DFT results

Pt on Ta's site in amorphous Ta50C25N25, mean over sites by r²SCAN (remark: not checked against measurements; a learned potential made the glass; some hops end in hardly any well; some hops differ from the host atom's; sites were chosen for an easy hop of the host's atom) => ΔE_a vs Ta self-diffusion, vacancy hop (barrier difference − binding) -0.49 eV